Relaxed structures from a DFT study of an As vacancy near the interface of Al2O3 on cation-terminated In0.5Ga0.5As(001)

They can include metastable forms and reference structures, such as a clean host or a free molecule. Learned potentials proposed many of the starting structures, and made any amorphous part.

A periodic cell (Al116As95Ga56H4In56O196, charge -3), relaxed in HSE06:
523
Lattice="11.849 11.7451 0 -11.849 11.7451 0 0.4268 0.5867 31.418" pbc="T T T"
In -5.338 5.657 0.04
In -5.345 17.388 0.046
Ga -2.771 3.141 0.083
O -3.993 10.587 0.132
O 7.87 10.586 0.123
In -11.348 11.855 0.102
In 0.497 11.852 0.1
Ga -2.774 14.881 0.091
Ga 2.666 15.09 0.237
Ga 2.674 3.325 0.259
In -0.436 6.617 0.284
In -0.436 18.368 0.283
In -5.715 11.806 0.474
In 6.145 11.8 0.466
Ga 8.966 9.272 0.848
Ga -8.924 9.181 0.865
Ga 2.928 9.172 0.857
Ga -2.889 9.275 0.851
As 4.392 4.753 1.541
As 4.381 16.517 1.517
As -1.596 4.717 1.66
As -4.212 13.562 1.672
As 7.651 13.556 1.66
As -1.595 16.461 1.661
As 1.69 1.686 1.846
As -4.321 7.473 1.768
As 1.548 7.477 1.829
As 1.693 13.445 1.82
As -4.312 19.209 1.764
As 1.541 19.24 1.843
As -1.305 10.778 1.882
As 10.55 10.775 1.88
As -7.424 10.649 2.035
As 4.441 10.633 2.019
In 0.051 3.237 3.147
In -5.929 15.021 3.119
In 0.044 14.969 3.135
In 5.924 15.031 3.068
Ga 3.099 6.091 3.224
Ga -2.829 12.116 3.24
Ga 9.04 12.116 3.245
Ga 3.102 17.85 3.213
Ga -2.954 6.089 3.269
In -5.848 8.978 3.307
In 6.014 8.964 3.304
In 0.081 9.119 3.325
Ga -2.957 17.822 3.274
In 0.097 20.898 3.349
Ga -8.841 12.12 3.443
Ga 3.017 12.121 3.39
As 7.654 10.538 4.634
As -4.217 10.554 4.641
As 1.698 16.375 4.638
As -1.529 1.851 4.73
As -4.344 4.637 4.68
As 1.687 4.644 4.662
As -1.543 7.586 4.691
As 4.35 7.604 4.743
As -1.534 13.588 4.728
As 4.482 13.558 4.712
As -4.335 16.389 4.724
As -1.524 19.325 4.68
As -7.514 7.616 4.752
As -10.181 10.599 4.85
As 1.689 10.581 4.762
As -7.405 13.585 4.773
In 6.054 12.002 6.139
In 0.115 17.871 6.128
Ga -2.933 3.248 6.192
In -5.862 6.149 6.183
In 0.098 6.14 6.165
In 5.943 6.126 6.232
Ga -2.893 9.087 6.161
Ga 3.022 9.118 6.212
Ga 8.989 9.075 6.153
In -5.816 12.011 6.153
In 0.042 12.045 6.18
Ga -2.931 14.972 6.213
Ga 3.054 14.958 6.179
In 0.069 0.411 6.27
Ga 3.017 3.255 6.266
Ga -8.82 9.114 6.265
As -1.562 4.7 7.601
As -4.273 7.638 7.628
As 7.613 7.616 7.614
As 1.657 7.672 7.606
As -1.527 10.543 7.634
As 4.454 10.558 7.626
As 10.331 10.559 7.624
As 1.69 13.476 7.633
As 7.609 13.461 7.649
As -1.495 16.426 7.623
As 4.316 4.753 7.744
As -7.443 10.608 7.669
As -4.277 13.489 7.675
As 4.409 16.412 7.651
As 1.662 19.337 7.659
As 1.592 1.911 7.798
Ga -2.821 6.224 9.111
In -0.026 8.982 9.144
In -5.858 9.103 9.112
In 6.058 9.104 9.109
Ga -2.896 11.99 9.11
Ga 3.045 11.978 9.108
Ga 8.985 12.003 9.14
Ga -8.826 12.107 9.131
In 0.078 14.93 9.106
In 6.024 14.945 9.123
In -5.909 14.97 9.128
Ga -2.862 17.891 9.091
Ga 3.049 17.871 9.116
In 0.059 20.83 9.106
Ga 2.903 6.257 9.242
In -0.013 3.49 9.373
As -4.195 4.669 10.537
As 4.523 7.622 10.549
As -10.181 10.549 10.548
As 1.673 10.47 10.522
As -4.213 16.41 10.548
As -4.224 10.504 10.587
As 7.635 10.53 10.595
As -1.484 13.431 10.578
As 4.414 13.462 10.564
As 10.321 13.456 10.585
As -7.496 13.554 10.648
As 1.667 16.414 10.573
As -1.502 19.332 10.589
As 4.434 19.309 10.574
As -1.323 7.346 10.7
In 1.335 5.225 11.107
Ga -2.797 8.904 11.917
In -5.768 6.107 12.046
Ga 3.02 8.945 11.984
In 0.113 11.921 12.041
In 6.043 12.02 12.038
In -5.813 12.051 11.995
Ga -2.845 14.938 12.012
Ga 3.035 14.929 12.015
Ga 3.018 20.779 11.97
Ga -2.794 3.256 12.078
Ga 2.93 3.354 12.107
In 6.067 6.127 12.059
Ga 8.965 9.028 12.065
In 11.947 12.02 12.056
In 0.098 17.874 12.083
As 1.642 7.286 13.226
As -1.279 4.779 13.301
As -1.503 10.386 13.441
As -7.414 10.473 13.361
As 4.391 10.465 13.355
As -4.148 7.524 13.545
As 10.333 10.492 13.498
As -10.15 13.472 13.529
As -4.171 13.479 13.492
As 1.66 13.49 13.486
As 7.628 13.535 13.486
As -7.282 16.335 13.54
As -1.472 16.363 13.546
As 4.43 16.377 13.475
As -4.19 19.302 13.602
As 1.677 19.369 13.553
Ga 3.14 6.118 14.82
In 0.033 8.746 14.814
In -5.805 9.073 14.843
Ga -8.754 11.941 14.782
Ga 3.057 11.92 14.781
In 0.006 3.195 14.928
Ga -2.739 5.913 14.936
In 5.964 9.102 14.903
Ga -2.794 11.938 14.867
Ga 8.98 12.02 14.896
Ga 3.073 17.835 14.93
In -5.756 14.896 15.042
In 5.962 14.888 14.99
In -0.027 20.742 15.044
In 0.091 14.905 15.076
Ga -2.807 17.785 15.076
As 1.557 10.535 16.149
As 1.877 4.543 16.283
As -4.349 10.689 16.296
As 7.445 10.733 16.309
As -7.273 13.164 16.329
As 4.494 13.171 16.334
As 1.614 22.407 16.254
As 4.471 7.545 16.402
As 4.532 19.282 16.366
As -1.436 13.26 16.483
As 10.374 13.344 16.467
As 7.659 16.232 16.482
As 1.77 16.405 16.471
As -1.431 7.344 16.582
As -4.129 16.258 16.586
As -1.438 19.18 16.672
Ga 2.921 20.751 17.415
Ga -3.037 9.032 17.482
Ga 2.836 8.988 17.492
Ga 8.761 9.088 17.492
Ga -8.718 14.601 17.608
Ga 3.07 14.611 17.628
In -5.394 6.391 17.757
In -5.437 18.169 17.772
In 0.418 0.525 17.981
In 0.582 5.994 17.961
In 0.481 12.127 17.993
Ga -2.911 14.503 18.008
Ga 8.854 14.54 17.974
O 1.511 7.838 18.196
O 1.56 19.697 18.18
In -5.721 12.095 18.254
In 6.077 12.102 18.274
In 0.496 17.904 18.259
O -4.422 8.095 18.387
O 7.389 8.132 18.388
O 1.641 2.146 18.572
O 1.624 13.817 18.588
O -3.978 13.205 18.935
O 7.843 13.21 18.92
O -7.48 15.059 18.949
H -2.232 3.67 19.016
O 4.337 15.05 18.95
O 2.762 9.935 19.114
O -8.994 9.982 19.097
O -3.084 10.111 19.116
O 8.77 10.13 19.129
H -2.115 15.334 19.056
O 3.45 6.012 19.53
O 3.396 17.747 19.518
O -7.466 12.427 19.612
O 4.342 12.407 19.617
Al 1.387 20.703 19.59
O 0.724 4.698 19.699
Al 1.198 8.636 19.707
Al -4.607 9.257 19.722
Al 7.225 9.277 19.738
O -6.094 10.217 19.656
O 5.722 10.214 19.664
O 0.74 16.356 19.75
Al 4.639 4.817 19.789
O -0.413 9.332 19.85
Al 4.599 16.562 19.778
O -5.72 17.551 19.793
O 6.089 17.556 19.772
O -0.302 21.086 19.85
O -0.197 11.761 19.921
O 11.673 11.772 19.914
Al 1.188 3.02 20.032
Al 10.223 10.632 20.112
Al -1.665 10.65 20.11
Al 4.007 10.732 20.113
Al -7.773 10.77 20.133
Al 1.177 14.686 20.057
O -0.022 18.707 20.478
O 0.145 7.147 20.597
Al -7.434 13.984 20.565
Al 4.398 13.972 20.567
Al -3.802 13.217 20.749
Al 8.052 13.222 20.729
O -0.326 2.527 20.806
O -0.336 14.236 20.849
O -5.533 13.948 20.905
O 6.309 13.946 20.891
Al 3.194 6.803 21.01
O 2.393 8.319 20.991
Al 3.13 18.547 20.991
O 2.305 20.058 20.961
O 2.628 2.966 21.066
O -2.241 12.247 21.111
O 9.618 12.245 21.097
O 2.625 14.673 21.084
Al 0.533 5.59 21.193
O -4.625 8.198 21.187
O 7.245 8.204 21.188
Al 0.493 17.252 21.229
Al -5.624 6.698 21.332
Al 6.264 6.698 21.35
Al -0.795 20.089 21.339
Al -0.842 8.423 21.41
O -7.045 15.761 21.384
O 4.788 15.763 21.371
O -2.203 21.298 21.422
O -2.264 9.622 21.474
O -3.242 14.84 21.504
O 8.614 14.85 21.478
Al -0.38 12.56 21.59
Al 11.475 12.593 21.574
O -8.619 10.629 21.799
O 3.233 10.645 21.814
Al -1.501 3.314 21.912
O -4.465 11.929 21.926
O 7.397 11.94 21.916
Al -5.091 15.43 21.908
Al 6.745 15.431 21.885
O 2.186 5.657 21.977
O 4.633 6.924 22.009
Al -1.514 15.02 21.951
O 2.155 17.4 21.987
O 4.587 18.673 21.978
O -0.839 4.962 22.156
O -7.509 12.963 22.175
O 4.348 12.974 22.185
O -0.856 16.654 22.22
O 6.977 17.182 22.333
Al 3.118 4.089 22.426
O -10.563 12.689 22.372
O 1.277 12.669 22.392
Al 3.107 15.822 22.428
O -4.856 17.177 22.359
O -1.942 7.424 22.47
Al -3.362 8.574 22.506
O 0.394 9.114 22.533
Al 2.22 9.272 22.473
O -1.916 19.14 22.468
Al -3.312 20.305 22.485
O 0.381 20.796 22.528
Al 2.196 21.002 22.464
Al -5.824 12.843 22.601
Al 6.033 12.845 22.591
Al -2.819 11.464 22.785
Al 9.038 11.495 22.78
Al -8.941 12.123 22.808
Al 2.915 12.136 22.812
O -0.938 11.458 23.025
O 10.923 11.46 22.997
O -0.802 2.384 23.255
O -0.81 14.11 23.295
O 6.582 14.446 23.338
O -5.276 14.438 23.356
Al -1.512 6.04 23.45
Al -1.527 17.772 23.475
O 1.653 3.758 23.607
O 2.934 8.113 23.644
O 1.641 15.494 23.606
O 2.916 19.852 23.63
O 4.197 4.767 23.698
O -3.292 9.966 23.692
O 8.591 9.971 23.655
O 4.188 16.51 23.687
Al 1.06 2.081 23.767
Al 3.856 6.573 23.799
O -4.233 7.685 23.84
O 7.639 7.695 23.83
Al 0.025 10.271 23.836
Al 1.05 13.815 23.782
Al 3.827 18.309 23.785
Al -0.004 21.981 23.8
O -2.958 12.882 23.949
O 8.903 12.903 23.937
Al -4.492 5.972 24.007
Al -4.515 17.734 24.039
O 1.847 10.344 24.095
O 1.825 22.08 24.062
O -2.833 5.179 24.216
O -2.85 16.932 24.254
O -0.061 6.37 24.427
O -5.64 12.207 24.377
O 6.227 12.214 24.368
O -9.02 13.035 24.354
O 2.829 13.049 24.357
O -0.068 18.106 24.44
Al -4.459 13.505 24.578
Al 7.397 13.521 24.566
Al 1.224 5.117 24.717
Al 1.21 16.85 24.719
O 5.307 6.82 24.756
O 5.27 18.555 24.756
Al -1.511 13.433 24.914
Al 10.346 13.455 24.9
Al -3.658 8.942 25.108
Al 2.441 8.982 25.101
Al 8.207 8.955 25.085
Al 2.425 20.726 25.088
O 0.272 1.471 25.219
O 2.663 5.951 25.249
O -0.786 9.575 25.236
O 0.27 13.191 25.235
Al -6.778 16.433 25.247
O -5.015 16.547 25.245
Al 5.071 16.466 25.239
O 6.842 16.56 25.227
O 2.651 17.686 25.244
O -0.793 21.319 25.225
O -5.478 9.554 25.408
O 6.384 9.564 25.398
O -2.347 7.582 25.553
O -2.346 19.332 25.557
Al -3.276 4.158 25.714
Al -0.416 7.783 25.698
Al -3.285 15.893 25.726
Al -0.424 19.523 25.698
O -1.577 3.382 25.802
O -1.587 15.109 25.815
Al -6.439 8.166 25.897
Al 5.428 8.176 25.901
Al -5.736 11.243 25.863
Al 6.123 11.254 25.856
Al -8.124 13.233 25.876
Al 3.729 13.249 25.875
O -3.979 14.264 26.034
O 7.88 14.276 26.021
O -7.205 14.805 25.968
O 4.648 14.824 25.96
O 1.277 8.32 26.212
O 3.76 8.771 26.227
O 1.267 20.068 26.207
O 3.744 20.518 26.215
O 1.061 4.326 26.304
O -2.071 12.256 26.301
O 9.785 12.27 26.286
O 1.054 16.059 26.307
O -7.236 11.841 26.543
O 4.624 11.855 26.534
O -3.23 9.711 26.691
O 8.624 9.724 26.675
Al -1.535 10.518 26.695
Al 10.318 10.526 26.681
Al 0.772 1.066 26.822
Al 0.776 12.804 26.838
O 4.55 5.384 26.909
O 4.546 17.141 26.91
Al 2.643 5.125 27.012
Al 2.637 16.869 27.006
Al -0.391 3.68 27.098
O -0.685 6.587 27.052
Al -2.449 6.678 27.057
O -5.265 7.494 27.091
O 6.593 7.491 27.092
O 0.283 11.188 27.067
O -9.426 13.251 27.114
O 2.427 13.254 27.116
Al -0.399 15.416 27.102
O -0.69 18.328 27.054
Al -2.453 18.417 27.056
O 0.282 22.939 27.053
O -3.122 5.08 27.247
O -4.869 12.065 27.221
O 6.989 12.075 27.215
O -3.125 16.819 27.259
Al -3.365 13.058 27.384
Al 8.492 13.069 27.375
Al 2.633 8.108 27.6
Al 2.624 19.856 27.593
Al -6.984 15.435 27.735
Al 4.866 15.444 27.727
O -0.264 2.078 27.868
O -0.266 13.816 27.879
O 1.944 6.469 27.981
Al -4.201 8.862 28.033
Al 7.658 8.868 28.021
O 1.94 18.214 27.974
Al 5.612 6.357 28.137
Al 5.605 18.109 28.138
O 3.116 3.829 28.201
O -0.999 9.47 28.208
O 3.117 15.578 28.197
O -0.995 21.219 28.196
O 4.188 7.578 28.417
O -5.768 9.724 28.45
O 6.086 9.719 28.44
Al -6.409 12.143 28.358
Al 5.448 12.155 28.351
Al 0.282 17.964 28.45
O 4.181 19.333 28.413
Al 0.285 6.224 28.45
O -2.967 7.489 28.467
O -6.923 13.866 28.471
O 4.931 13.876 28.466
O -3.133 14.45 28.518
O 8.713 14.461 28.508
O -5.591 16.393 28.485
O 6.259 16.402 28.479
O -2.963 19.24 28.462
Al 0.404 10.413 28.611
Al 0.404 22.164 28.599
O -0.069 4.511 28.687
O 2 9.542 28.684
Al -3.854 16.003 28.729
Al 7.995 16.013 28.721
O -0.079 16.253 28.687
O 1.995 21.288 28.679
Al -8.753 13.719 28.753
Al 3.101 13.727 28.753
O -2.583 12.106 28.861
O 9.277 12.118 28.851
O -8.115 11.92 29.136
O 3.744 11.926 29.133
Al 10.67 13.114 29.25
Al -1.193 13.111 29.255
Al -6.637 8.587 29.434
Al 5.222 8.582 29.431
Al -1.833 20.247 29.447
Al -1.839 8.498 29.456
O -3.38 9.544 29.494
O 8.479 9.553 29.48
O -0.383 7.209 29.679
O -0.039 11.752 29.734
O -0.379 18.957 29.678
O -0.031 23.5 29.727
O -5.658 7.135 29.759
O 6.197 7.128 29.763
Al -8.797 10.494 29.762
Al 3.062 10.499 29.758
Al -3.765 11.192 29.789
Al 8.098 11.2 29.779
O -5.323 12.054 29.842
O 6.538 12.057 29.832
O 1.729 2.136 29.908
O 1.731 13.885 29.906
Al 0.656 3.545 30.028
Al 0.647 15.286 30.024
O -3.538 4.779 30.44
O -3.539 16.516 30.447
O -0.948 2.683 30.548
O -7.65 9.4 30.587
O 4.207 9.4 30.579
O -0.953 14.424 30.554
H -7.72 15.002 30.692
H 4.128 15.025 30.674
O 1.505 4.653 31.071
O 1.492 16.41 31.055
O -1.41 8.803 31.182
O -9.682 10.793 31.245
O 2.175 10.797 31.241
O -1.405 20.552 31.174
